First-principles data

Crystal & Space group & Method & net magnetization [μB per atom] \\
\hline
Li$_2$BaBi$_2$ & P4/nmm & r2SCAN & 0.00 \\
lithium perrhenate & P$\bar{4}$2$_1$m & r2SCAN & 0.00 \\
ScTi2O3 & P-62m & r2SCAN+rVV10 & 0.00 \\
sodium pentazolate & Amm2 & r2SCAN & 0.00 \\
calcium dialuminate & R$\bar{3}$ & r2SCAN+rVV10 & 0.00 \\
antiperovskite Sc$_3$SnC & - & r2SCAN & 0.00 \\
KTlO & C2/m & vdW-DF3-opt2 & 0.00 \\
Li3Ag2B2 & R-3m & r2SCAN+rVV10 & 0.00 \\
Re3BeAlSi4 & I4mm & r2SCAN & 0.00 \\
LiTaN$_2$ & I4$_1$/amd & r2SCAN & 0.00 \\
Hg$_2$SbF$_7$ & C2 & r2SCAN+D4 & 0.00 \\
MgGaGeN$_3$ & P2$_1$ & HSE06 & 0.00 \\
PdGa$_5$ & I4/mcm & r2SCAN & 0.00 \\
Ca$_2$ReO$_5$(CN) & Pm & r2SCAN+rVV10 & 0.00 \\
CaLuSe$_2$ & I4$_1$/amd & r2SCAN & 0.00 \\
fluorite-type magnesium fluoride & - & HSE06 & 0.00 \\